Computed values

1. amorphous SiO2 with 4.1 OH per nm², band of the antisymmetric C-H stretch of CH3 bonded to N (the higher in wavenumber of 2 such; one mode per cell) at the reacting site after the step (O)2Hf(NEtMe)2* + H2O → (O)2Hf(NEtMe)(OH)* + HNEtMe (earlier: Hf(NEtMe)4 binds at O-H and loses NEtMe as HNEtMe, then the grafted group loses NEtMe as HNEtMe to another O-H), 1.5 nm² cell: r2SCAN+rVV10 (remark: such values missed their lab check in r2SCAN+rVV10; one small patch, and a learned potential made the glass; the product may have lower forms) harmonic wavenumber 3077 cm-1, anharmonic wavenumber (Morse estimate) 2942 cm-1, harmonic wavenumber with D in place of H 2278 cm-1